Computed values

Crystal  Symmetry  Case  Theory  Remark  Result  measured
ordered AlSb0.5As0.5  P-4m2, #115  m/n superlattice, m = 1, n = 1  DFT-PBEsol  -  bulk modulus B 62 GPa  -
GaS  -  two-dimensional (2D) nanosheet, 180°-twisted bilayer, S-on-S stacking  PBE+D3  -  IP 5.88 eV  -
tetragonal rutile O2V  -  -  SCAN  -  DOS within ~0.4 eV of EF 0.444 states/eV per atom; spin polarization P close to the Fermi level 99.26 %; largest on-site spin moment 1.080 μB  -
ordered Al0.5Ga0.5N  Pmn21, #31  m/n superlattice, m = 4, n = 4  HSE06@PBE  -  calculated VBM–CBM gap 3.58 eV  -
ordered HgTe0.5Se0.5  P3m1, #156  m/n superlattice, m = 1, n = 1  PBE0  doubtful: the k-mesh, or the interpolation on it, may be too coarse  calculated VBM–CBM gap 0.65 eV  -
SSeW  P-3m1, #164  m/n superlattice, m = 2, n = 2  GFN1-xTB (tight binding)  -  cell volume per atom 17.9 Å³ per atom  -
calcite-type CO3Zn  -  -  DFT-PBEsol  -  calculated density 4.461 g/cm^3; average nearest-neighbor distance 1.453 Å; a 4.659 Å; unit-cell edge length c 14.90 Å; mean separation ⟨d⟩ between zinc and its 6 closest neighbors 2.104 Å  density 4.45 g/cm³ (smithsonite), a = 4.66, c = 15.02 Å (smithsonite)
NbOS  -  two-dimensional (2D) nanosheet, double layer, interlayer rotation 180°, O at the S top site  DFT-PBE  doubtful  work function 6.02 eV  -